First-principles data

## PtBr<sub>2</sub>ClI in C2/m
HISS+SOC results
remark: doubtful: it includes the strain energy of another functional's geometry
PtCl<sub>3</sub>I–PtBr<sub>3</sub>I mixing energy (C2/m endmembers as reference): 22.39 meV per atom